Calculated properties

NbNi4 (space group R-3m) | hybrid DFT (HSE06) (remark: doubtful: the cell isn't fully relaxed) | formation energy from the elements: 0.09 eV per atom
CsRbWO4 (space group I-4, No. 82) | DFT (r2SCAN) | formation energy from the elements: -2.30 eV per atom
CoCu3 (space group Pm-3m, No. 221) | DFT (PBEsol) | formation energy from the elements: 0.19 eV per atom
Cu2MoSe4 (space group Ama2, No. 40) | PET-OMat-S (machine-learned potential) (remark: doubtful: it includes the strain energy of another functional's geometry) | formation energy from the elements: -0.11 eV per atom
ZnHf4In5 (space group P4/mmm, No. 123) | vdW-DF3-opt2 | formation energy from the elements: -0.09 eV per atom
Ni5PdGe3 (space group Amm2, No. 38) | MACE-MPA-0 (machine-learned potential) | formation energy from the elements: -0.32 eV per atom
TaTiNbW4Cr (space group R-3m, No. 166), R-3m order with 0% unlike pairs | DFT (r2SCAN) | formation energy from the elements: 0.06 eV per atom
TaRe3S5Te3 (space group Pm, No. 6) | HSE06+D3(BJ) (remark: doubtful: it includes the strain energy of another functional's geometry) | formation energy from the elements: -0.52 eV per atom
TaNb7N4 (space group P3m1) | DFT (r2SCAN) | formation energy from the elements: -0.92 eV per atom
Pb4Se5S (space group C2/m, No. 12) | DFT (PBEsol) | formation energy from the elements: -0.28 eV per atom
C10H10Cl4N2Pt (space group C2/m) | rVV10 | formation energy from the elements: -0.28 eV per atom
TaLi5Zn4 (space group P4/mmm, No. 123) | hybrid DFT (HSE06) | formation energy from the elements: 0.04 eV per atom
ZrTe5 (space group Cmcm, No. 63) | SevenNet-l3i5 (machine-learned potential) (remark: doubtful: it includes the strain energy of another functional's geometry) | formation energy from the elements: -0.51 eV per atom
CH4As2Te (space group P2_1/c, No. 14) | r²SCAN-L (remark: doubtful: it includes the strain energy of another functional's geometry) | formation energy from the elements: 0.46 eV per atom
NiAuPd3In (space group P-6m2, No. 187) | RPA@r²SCAN | formation energy from the elements: -0.20 eV per atom
RhAg7 (space group Fm-3m, No. 225) | DFT (LDA) (remark: doubtful: it includes the strain energy of another functional's geometry) | formation energy from the elements: 0.10 eV per atom